Computed values

[rVV10] Sn4S6TeSe (P1, #1) (remark: doubtful: the cell and its end members may not have kept one structure): energy of mixing ΔE_mix (reference states: Sn2S3Se and Sn2S3Te, both in space group P-1) = 10.49 meV/atom